According to r²SCAN with spin–orbit coupling, electrons in the conduction band of niobium oxide diiodide (C2) (remark: The undoped crystal's own electrons and holes change the coefficient by 10 μV/K or more up to 10¹⁸ per cm³ at 900 K, and the second set's often at heavier doping and lower temperature too. Those values hang on the gap, and on giving electrons and holes the same relaxation time. r2SCAN usually makes a gap too narrow. HSE06 gives these bands a gap of 1.61 eV) has a Seebeck coefficient at 900 K (doping 1e+18 per cm³) of -525 μV/K, a Seebeck coefficient at 900 K (doping 1e+19 per cm³) of -504 μV/K, a Seebeck coefficient at 900 K (doping 1e+20 per cm³) of -311 μV/K and a Seebeck coefficient at 900 K (doping 1e+21 per cm³) of -123 μV/K.

At the r²SCAN with spin–orbit coupling level, electrons in RuGa3 (P42/mnm) (remark: The undoped crystal's own electrons and holes change the coefficient by 10 μV/K or more up to 10¹⁸ per cm³ at 600 K and up to 10²⁰ at 900 K, and the second set's often at heavier doping and lower temperature too. Those values, of which some even have their sign reversed, hang on the gap, and on giving electrons and holes the same relaxation time. HSE06 gives these bands a gap of 0.80 eV) shows a Seebeck coefficient at 900 K (doping 1e+18 per cm³) of 215 μV/K, a Seebeck coefficient at 900 K (doping 1e+19 per cm³) of -18 μV/K, a Seebeck coefficient at 900 K (doping 1e+20 per cm³) of -346 μV/K and a Seebeck coefficient at 900 K (doping 1e+21 per cm³) of -186 μV/K.

According to HSE06 with spin–orbit coupling, mobile holes (h⁺) in CuMgAs (P4/nmm) has a Seebeck coefficient at 900 K (doping 1e+18 per cm³) of 79 μV/K, a Seebeck coefficient at 900 K (doping 1e+19 per cm³) of 124 μV/K, a Seebeck coefficient at 900 K (doping 1e+20 per cm³) of 193 μV/K and a Seebeck coefficient at 900 K (doping 1e+21 per cm³) of 70 μV/K.

According to r²SCAN with spin–orbit coupling, electrons in Be2Ge2As3P (C2) (remark: The undoped crystal's own electrons and holes change the coefficient by 10 μV/K or more up to 10¹⁸ per cm³ at 900 K, and the second set's often at heavier doping and lower temperature too. Those values hang on the gap, and on giving electrons and holes the same relaxation time. r2SCAN usually makes a gap too narrow. HSE06 gives these bands a gap of 1.24 eV) has a Seebeck coefficient at 900 K (doping 1e+18 per cm³) of -495 μV/K, a Seebeck coefficient at 900 K (doping 1e+19 per cm³) of -405 μV/K, a Seebeck coefficient at 900 K (doping 1e+20 per cm³) of -226 μV/K and a Seebeck coefficient at 900 K (doping 1e+21 per cm³) of -117 μV/K.